Calculated properties

| crystal | space group | case | method | remark | result |
|---|---|---|---|---|---|
| SrTiO3 (perovskite, 4 f.u. cell, 1 Al in place of Ti, 1 F in place of O) | - | lowest arrangement found, stress-free, space group P4, pseudocubic axes a ≤ b ≤ c | DFT (LDA) | not checked against measurements; omits the quantum motion that keeps real SrTiO3 non-polar; includes local shifts around the defects | average Ti polar off-centering along a 0.000 Å; average polar displacement of Ti along b 0.000 Å; mean polar off-centring of titanium along the c axis 0.085 Å; polarization P from ionic displacements and formal charges 8.3 μC/cm2 |
| vacancy-compensated Ga-doped Pca2₁ Hf0.5Zr0.5O2, Ga on 6.25% of cation sites and vacancies on 1.56% of O sites | - | (001) film at +2% biaxial strain, one quasi-random Hf15Zr15Ga2O63 cell | r2SCAN+rVV10 | - | mean Born charge of gallium 3.45 e; mean Born charge of hafnium 5.21 e; mean Born charge of zirconium 5.28 e; mean Born charge of oxygen -2.61 e |
| amorphous InGaZnO4 of low density (5.53 g/cm³) | - | O atom (bonded to 1 In, 2 Ga and 2 Zn; to 2 Ga and 3 Zn without the defect; 3.49 Å from the defect) at interstitial H (charge -1; as H on metal; nearest metals Zn at 1.6 Å, Ga at 2.0 Å, Zn at 3.0 Å, Zn at 3.1 Å and In at 3.2 Å) | DFT-r2SCAN | not checked against measurements; a learned potential made the glass; usually not the lowest form at this charge; without the cell's charged background, about 0.2 eV higher per unit of positive charge; with the core hole its sign may differ | initial-state contribution to the O 1s binding energy shift from the average over O atoms in the defect-free film -0.20 eV; O 1s binding energy shift in the initial-state approximation, relative to the same atom without the defect -0.05 eV |
| P at the symmetric Σ11 (113)[1-10] tilt GB in face-centered cubic Ir | - | substituting for Ir, 8.16 solute atoms per nm² | LAK + Landauer transport | the same calculation in r2SCAN missed its lab check on pure metals' clean boundaries; the solute changed the boundary's structure; may not be converged | additional specific resistance due to the solute 0.39 fΩ m²; resistance–area product (RA) 0.689 fΩ m²; mean probability of electron backscattering at the interface 58.0 %; conductance per area from the Landauer formula 0.8428 ×10¹⁵ S/m² |
| single Sc atom on unsupported graphene with a six-carbon hole (one ring) functionalized with H, one per rim atom on all 6 rim atoms | - | where it lands, in a periodic sheet of 72 atoms | r2SCAN+rVV10 | - | Φ (atom side) 3.72 eV |
| amorphous In-Ga-Zn oxide (In:Ga:Zn = 1:3:6) | - | O atom (bonded to 1 In, 1 Ga and 2 Zn; to 1 In, 1 Ga and 1 Zn without the defect; 2.70 Å from the defect) at an O vacancy holding two H (charge 0; as two H on metals; the missing O was bonded to 1 In, 1 Ga and 2 Zn; nearest metals Ga at 1.8 Å, Zn at 1.8 Å, Zn at 2.5 Å, In at 2.9 Å and Zn at 3.5 Å) | DFT-r2SCAN | not checked against measurements; a learned potential made the glass; includes a lasting rearrangement of the glass; with the core hole its sign may differ | initial-state contribution to the O 1s binding energy shift from the average over O atoms in the defect-free film 0.12 eV; O 1s binding energy shift in the initial-state approximation, relative to the same atom without the defect 0.13 eV |
| Mo2N (dimolybdenum nitride) | I41/amd | random distribution of nitrogen vacancies, 6.2 per 100 lattice sites, or 19% of the N sites | DFT-PBEsol | the perfect host distorts too; even the perfect host changes shape in PBEsol, so it may not keep this structure | closest N···N contact 2.77 Å; closest N···Mo contact 2.05 Å; closest Mo···Mo contact 2.64 Å |
| Mo(110) with half a monolayer of O adsorbed at three-fold hollows in a (2×1) pattern | - | C atom (in C6H13S; bonded to 3 H and C) of reacted HexSH (split into C6H13S (on Mo) and H (on Mo)), coverage 0.89 per nm² | r2SCAN+rVV10 | other products may be lower | bonded C–H distance 1.09 Å; C–C bond length 1.52 Å; z − z(top heavy atom of the adsorbate-free surface) 2.9 Å |
| wurtzite-structure AlN with 8.33% of its cation sites occupied by B | - | (0001) film at 0% biaxial strain, one quasi-random Al44B4N48 cell, single domain | DFT-PBEsol | the same calculation in r2SCAN+rVV10 missed its lab check | effective piezoelectric coefficient d33,f of a clamped film along the film normal 4.12 pm/V |
| one Al atom on a perfect, vacancy-free 1H-MoSe2 ML sheet (freestanding) | - | where it lands | r2SCAN+rVV10 | this method missed its lab check | atom–sheet distance, measured from the sheet's mid-plane 3.43 Å |
| unsupported 6-cation-layer (001) slab cleaved from ferroelectric o-HfO2 (Pca21) | - | polar axis c, with 1 × (O²⁻ added on the positive face and O²⁻ taken off on the negative face) per 26 Å² cell, faces named by its polarization as cut | one-shot HSE06 on r2SCAN+rVV10 orbitals and geometries | not checked against measurements; the film left that phase as it relaxed, and what it became depends on the search | slab energy in excess of the bulk crystal divided by the total area of both surfaces 1.383 J m-2; energy with respect to the bulk monoclinic (P21/c) phase 448.7 meV per cation |
| low quartz (silica) | - | carbon–sulfur complex (CSi–SO), charge 0, C1 symmetry, local vibrational mode: the highest of 3, in a phonon gap | DFT-r2SCAN | its lab check passed, but had no case like this | harmonic frequency 1001 1/cm; harmonic vibrational wavenumber after ¹²C → ¹³C isotopic substitution of the defect's C 986 1/cm |
| Si (silicon) | Fd-3m | Si_i at the 90° Shockley partial, Burgers vector 1/6⟨112⟩, line along ⟨110⟩, glide plane (111), core structure: glide set, with the double-period reconstruction, one defect per 15.4 Å of line | HSE06 on r2SCAN geometries | not checked against measurements | stable q (core site, EF − EV = Eg/2) 0.00 e; lowest-formation-energy charge state in the bulk crystal, EF at midgap 2 e; Fermi level above the bulk VBM at which the defect at the core changes between charge states +1 and 0 0.53 eV; Fermi level above the bulk VBM at which the defect at the core changes between charge states 0 and -1 0.79 eV; (+2/+1) transition level above the bulk valence band maximum for the defect in bulk material 0.70 eV; (+1/0) transition level above the bulk valence band maximum for the defect in bulk material 0.76 eV |
| gas-phase reaction La(SiH3)3 → La(SiH3)2 + SiH3 | - | - | ωB97M-V//PBE0-D3(BJ) | not checked against measurements | bond dissociation enthalpy, ΔH_298 225.2 kJ/mol; ΔG (298 K, 1 bar) 186 kJ/mol; ΔG (500 K, 1 bar) 158 kJ/mol; ΔG (700 K, 1 bar) 129 kJ/mol |
| polar orthorhombic (Pca21) Hf0.5Zr0.5O2 with C on 3.12% of the cation sites | - | stress-free, one quasi-random Zr16Hf15CO64 cell, uniform polarization reversal with the polar and spacer layers swapping roles | HSE06 on r2SCAN+rVV10 geometries | not checked against measurements | energy barrier for polarization reversal 74.6 meV per formula unit |
| cubic scandium oxide | Ia-3 | boron–vacancy complex (BSc–VSc), in the lowest form on its migration path | DFT-r2SCAN | a rival form or path lies close; not checked against measurements | ΔV_rel (q = -3, EF = EV) 7.0 Å^3; relaxation volume at charge -3, Fermi level at the bottom of the conduction band 3.1 Å^3 |
| clean monoclinic WO3(001) | - | ordered monolayer of the carboxylic acid C12H24O3 (R-COOH → RCOO* + H*, R = 11-hydroxyundecyl, H* on a surface anion) | optB88-vdW on rev-vdW-DF2 geometries | not checked against measurements; a small difference, which magnifies errors; at one density or more, protons moved, so the layer isn't quite the equation's product | reaction energy per additional molecule as coverage goes from 1.84 to 3.69 nm⁻² (negative if favourable) -2.9 eV |
| Ru (ruthenium) | P63/mmc | vacancy-trapped chlorine | DFT-r2SCAN | not checked against measurements; the small cell strains the interstitial, raising its energy | log₁₀(N_vac/N_host) for a trapped Cl fraction of 0.5 at T = 100 °C -81.8; log₁₀(N_vac/N_host) for a trapped Cl fraction of 0.5 at T = 400 °C -45.7; log₁₀(N_vac/N_host) for a trapped Cl fraction of 0.5 at T = 800 °C -29.0 |
| amorphous In-Ga oxide (In:Ga = 2:1) | - | In atom (bonded to 5 O at 2.03 to 2.46 Å), defect-free, quenched sample 1 | r2SCAN with semicore states | such values missed their lab check, which had only other elements; a learned potential made the glass | C_Q(¹¹⁵In) 209 MHz |
| BaTl2 | P63/mmc | r2SCAN structure | r2SCAN with spin–orbit coupling + Boltzmann transport with a constant mean free path | the same calculation in r2SCAN missed its lab check; the mean Hall coefficient's sign depends on the scattering that is assumed | apparent carrier concentration from the magnitude of the mean Hall coefficient at 295 K 0.0961 ×10²² cm⁻³; 295 K Hall mobility per nm of MFP 4.39 cm²/Vs |
| La-substituted m-phase ZrO2 (P21/c) with a La cation fraction of 6.25% and a compensating O-vacancy fraction of 1.56% | - | clamped to the polar phase's (111) plane at +1% biaxial strain, in its own lowest orientation, one quasi-random Zr30La2O63 cell | DFT (LDA) | not checked against measurements | mean static dielectric constant at fixed strain 21.5; static permittivity normal to the film at fixed strain, with its long axis at about 55° to the film's normal, its twofold axis at about 55° to the film's normal and the normal within its obtuse angle 22.3; ε∞ (mean) 5.46; lowest eigenvalue of the clamped static dielectric tensor 19.5; middle eigenvalue of the static dielectric tensor at fixed strain 21.7; largest principal static relative permittivity ε^S 23.3 |
| substitutional N on the O site in amorphous Ga-Zn-O (Ga:Zn = 2:1) | - | at an O site originally bonded to Ga at 1.87 Å, Ga at 1.90 Å, Ga at 1.94 Å | DFT-HSE06 | a learned potential made the glass; not checked against measurements, and a related check on crystals missed; a single hole may be bound too weakly; one site in one model | trap depth Ec − Et (+/0) 2.03 eV; trap depth Ec − Et (0/-) 1.54 eV; trap level Et − Ev (+/0) 1.25 eV; trap level Et − Ev (0/-) 1.73 eV |
| reaction TaI* → Ta* + I* on N-terminated ε-TaN(10-11) | - | - | rev-vdW-DF2 | this method missed its lab check | barrier height from the adsorbed reactant to the transition state 0.34 eV |
| vacancy-compensated Ca-doped Pca2₁ HfO2, Ca on 3.12% of cation sites and vacancies on 1.56% of O sites | - | (111) film at +2% biaxial strain, one quasi-random Hf31CaO63 cell | r2SCAN+rVV10 | - | mean Born charge of calcium 2.53 e; mean Born charge of hafnium 5.17 e; mean Born charge of oxygen -2.58 e |